DFT results

When sapphire (Al2O3) (3 GPa) is calculated with DFT-PBEsol, the static k value is 9.9. Experimentally, Al2O3 (R-3c) at ambient pressure has a static permittivity of 10 (substrate, at 10 GHz).